DFT results

| crystal | symmetry | case | theory | remark | net spin moment [Bohr magnetons per atom] |
|---|---|---|---|---|---|
| Lu2MnCo2 | Immm | - | PBEsol+SOC | - | 0.52 |
| InCrO2 | R-3m | - | vdW-DF-cx+U | - | 0.75 |
| TiCo4Ag3 | I4/mmm | - | SOGGA | - | 0.61 |
| MnAu5 | P-62m | sheared by +4.5% between the [0001] and [1-100] axes | PBEsol | - | 0.71 |
| Hf2VSe4Te2 | P3m1 | - | PBEsol | - | 0.13 |
| IrAu2 | I4/mmm | - | PBEsol | - | 0.07 |
| NiPtBr6 | R-3 | - | PBEsol+SOC | not the ground state | 0.25 |
| TaCo2Ga | I4/mmm | - | HSE06 | - | 0.50 |
| Zr2VC2N | I4/mmm | - | BEEF-vdW | - | 0.20 |
| CsErS2 | R-3m | (0001) biaxial strain, ε = +1.2% | HSE06 | - | 0.75 |
| MnAl2Pd9 | P-3m1 | - | LDA | - | 0.33 |
| η-manganese(II) nitride | - | - | r2SCAN | - | 0.00 |